With DFT (r2SCAN), we obtain for monoclinic PaGeO4Br (C2/m, #12) a calculated direct gap E_g,dir with spin-orbit coupling included of 1.88 eV.

With DFT (r2SCAN), we obtain for monoclinic Mg4Sc3S8 (C2/m, #12) a per-atom electron population of the occupied Sc(3d) states of 1.7, a per-atom electron population of the occupied S(3p) states of 5.1 and a centroid of the occupied S 3p PDOS (E_F = 0) of -4.42 eV.